At the rev-vdW-DF2 level, InAl2PSb2 (P3m1, no. 156) shows a N(E) within ~0.2 eV of E_F of 0.045 states/eV per atom.
According to hybrid DFT (HSE06), the ZrRh5Al4 (101) surface (P4/mmm, no. 123) (8.7 Å film) has a N(E) within ~0.2 eV of E_F of 0.292 states/eV per atom.
According to DFT (r2SCAN), the MgSc2Ir (110) surface (Fm-3m, no. 225) (7.0 Å film) has a N(E) within ~0.2 eV of E_F of 0.966 states/eV per atom.
At the DFT-PBEsol level, the La4YSe5 (110) surface (I4/mmm, no. 139) (11.9 Å film) shows a N(E) within ~0.2 eV of E_F of 0.684 states/eV per atom.
At the DFT-PBEsol level, the Ni4Al (100) surface (Imma, no. 74) (7.6 Å film) shows a N(E) within ~0.2 eV of E_F of 1.331 states/eV per atom, a spin polarisation near the Fermi level of -29.83 % and a largest on-site spin moment of 0.250 μ_B.
According to DFT (r2SCAN), the Ir3PtGa4 (110) surface (P4/mmm, no. 123) (6.2 Å film) has a N(E) within ~0.2 eV of E_F of 0.637 states/eV per atom.
At the optB86b-vdW level, the D024 TiPt3 (0001) surface (P63/mmc, no. 194) (4.5 Å film) shows a N(E) within ~0.2 eV of E_F of 1.230 states/eV per atom.
At the DFT-PBEsol level, the (100) surface of TiSiNbGe3 (C2) (6.4 Å film) shows a N(E) within ~0.2 eV of E_F of 0.556 states/eV per atom.
According to r²SCAN+SOC, MgLaPd2Ge2 (P-3m1, no. 164) has a N(E) within ~0.2 eV of E_F of 0.498 states/eV per atom.
According to DFT (r2SCAN), the HfTaGe (001) surface (P4/nmm, no. 129) (14.8 Å film) has a N(E) within ~0.2 eV of E_F of 0.973 states/eV per atom.
At the hybrid DFT (HSE06) level, the (110) surface of RuNi4Ga5 (P4/mmm) (8.3 Å film) shows a N(E) within ~0.2 eV of E_F of 0.365 states/eV per atom.
According to DFT (r2SCAN), Cu3Al (P3m1, no. 156) has a N(E) within ~0.2 eV of E_F of 0.304 states/eV per atom.